Simulation summary

formula	symmetry	theory	result
monoclinic Rb2SiTe3	C2/m	r2SCAN + SOC	r2SCAN gap with the coupling 1.09 eV
triclinic C15H14BrNO	P1	r2SCAN+rVV10	energy of formation -0.06 eV/atom
orthorhombic CaB12C2	Imma	DFT (r2SCAN)	mean electron mass 0.33 m_e
monoclinic Ca2PdAu	P21/m	DFT (r2SCAN)	electrons per atom (filled shells, Pd 4d) 9.7; band centre from the Fermi level (filled shells, Pd 4d) -2.64 eV; electrons per atom (filled shells, Au 5d) 9.8; band centre from the Fermi level (filled shells, Au 5d) -4.91 eV
rock-salt ytterbium telluride	-	r2SCAN+rVV10	nearest neighbours (Yb–Te) 3.11 Å
orthorhombic CsLi2BrCl2	Cmcm	r2SCAN+rVV10	mean electron mass 0.43 m_e
C11H12OS2	P-1	r2SCAN+rVV10	mean electron mass 12.00 m_e
monoclinic Gd(OH)2Br	P21/m	r2SCAN+rVV10 shifted to the HSE06 gap	refractive index at 589 nm (perpendicular to the bc plane) 1.89; refractive index at 589 nm (along b) 1.93; refractive index at 589 nm (along c) 1.95
cubic Re2Co21B6	Fm-3m	DFT (r2SCAN)	site moments (Re) 0.03 μB; site moments (B) -0.07 μB
tetragonal CaY2Sb2	P4/mbm	r2SCAN+rVV10	field gradient Vzz (Ca) -1.01 ×10²¹ V/m²; field gradient's asymmetry (Ca) 0.00; quadrupole coupling size (Ca) 0.997 MHz; highest NQR line (Ca) 0.214 MHz; field gradient Vzz (Y) -3.88 ×10²¹ V/m²; field gradient's asymmetry (Y) 1
monoclinic GdCrCl6	C2	r2SCAN+U+rVV10	mean Bader charge (Gd) 2.10 e; mean Bader charge (Cr) 1.66 e; mean Bader charge (Cl) -0.63 e
monoclinic FeC6N6H4	P21/c	r2SCAN+rVV10	electron density of states mass 8.7 m_e; effective density of conduction states at 300 K 6.5e+20 per cm³; distance to the next conduction band 0.00 eV; hole mass 7.2 m_e; hole density of states mass 12 m_e; effective density of valence states at 300 K 1.1e+21 per cm³
tetragonal NbPdAuZn	P4mm	DFT (r2SCAN)	mean Bader charge (Nb) 1.00 e; mean Bader charge (Pd) -0.71 e; mean Bader charge (Au) -0.74 e; mean Bader charge (Zn) 0.46 e
Li2Mn3GaO8	C2/m	r2SCAN+U	theoretical band gap 0.98 eV
tetragonal LaAg4Zn8	I4/mmm	DFT (r2SCAN)	interband ε2 (3 eV) 8.3; interband ε2 (5 eV) 5.5
monoclinic Rb3CeHo2S6	C2/m	r2SCAN+rVV10	mean electron mass 0.70 m_e